{"compound": "BiCuSr (11-20) surface", "space_group": "No. 160", "system": "t_film = 6.9 Å", "method": "PBEsol", "work function [eV]": 3.7}
{"compound": "Ti3Ir2Zn3", "space_group": "P-62m", "method": "r2SCAN", "a [angstrom]": 6.994, "length of lattice vector c [angstrom]": 2.952}
{"compound": "Hg4ZnMgSe6", "space_group": "No. 8", "method": "PET-OMat-S+D3(BJ) (machine-learned potential)", "K_0 [GPa]": 49}
{"compound": "Pd9Hf2Mg", "space_group": "No. 123", "system": "Zn incorporated on the Pd sublattice (site 2 of 4), 1 in every 18 substituted", "method": "rev-vdW-DF2", "remark": "doubtful: it includes the strain energy of another functional's geometry", "energy of substitution [eV]": 0.2}
{"compound": "PbSn2ZnS4", "space_group": "P1", "system": "Ga substituting for Zn, 1 in 4", "method": "r2SCAN+rVV10", "energy of substitution [eV]": 0.9}
{"compound": "ScTi2Fe3", "space_group": "P4/mmm", "system": "V substituting for Ti, 1 in 8", "method": "r2SCAN+rVV10", "energy of substitution [eV]": 0.1}
{"compound": "NiIrSi (110) surface", "space_group": "No. 216", "system": "t_film = 7.7 Å", "method": "HSE06", "work function [eV]": 5.1}
{"compound": "K2PdSe2", "space_group": "Immm", "system": "neutral Se vacancy, 35-atom cell, from the pure elements", "method": "PET-OMat-S (machine-learned potential)", "formation enthalpy [eV]": 2.4}
{"compound": "Sc4In4Te3Se5", "space_group": "Cm", "method": "r2SCAN", "mean atomic volume [Å3/atom]": 28}
{"compound": "NiFr2H3F", "space_group": "No. 42", "method": "PBEsol", "remark": "doubtful", "direction-averaged hole mass m_h (harmonic mean) [m₀]": 6.072}
{"compound": "GaCuZr (11-20) surface", "space_group": "No. 187", "system": "t_film = 6.2 Å", "method": "HISS", "electronic DOS in a window of about ±0.2 eV centered on the Fermi energy [states/eV per atom]": 0.496}
{"compound": "palladium tetrafluoride", "space_group": "No. 64", "system": "2D sheet, 1-layer", "method": "HISS", "IP [eV]": 11.7}
{"compound": "Ga2Al2Sb3P", "space_group": "Pm", "method": "SevenNet-0 (machine-learned potential)", "mean atomic volume [Å3/atom]": 27}
{"compound": "Re3P4", "space_group": "P-1", "system": "W substituting for Re (11-fold site), 1 in 15", "method": "HSE06", "electronic DOS in a window of about ±0.4 eV centered on the Fermi energy [states/eV per atom]": 0.281}
{"compound": "kesterite Cu2ZnSnSe4", "space_group": "I-4", "system": "Sc substituting for Sn, 1 in 5", "method": "r2SCAN", "energy of substitution [eV]": -2.8}
{"compound": "In8Co (10-10) surface", "space_group": "No. 189", "system": "t_film = 13.5 Å", "method": "HSE06", "remark": "doubtful: it includes the strain energy of another functional's geometry", "specific surface energy [J m-2]": 0.5}